HSE gives AgCuIn2Sn2S8 (space group Imm2) a calculated smallest direct gap of 1.56 eV and a calculated band gap including spin-orbit coupling of 1.42 eV. HSE gives Mg5TeSe4 (space group I-4m2) a calculated smallest direct gap of 2.96 eV and a calculated band gap including spin-orbit coupling of 2.69 eV. HSE predicts that the manganese vanadium oxide MnV2O5 (space group Cmcm) has a calculated smallest direct gap of 2.36 eV, a mass density of 4.33 g/cm^3 and an energy above the convex hull of competing phases of 18 meV atom⁻¹. HSE predicts that P4Te3Se3 (space group Cm) has a calculated smallest direct gap of 0.82 eV and a calculated band gap including spin-orbit coupling of 0.64 eV.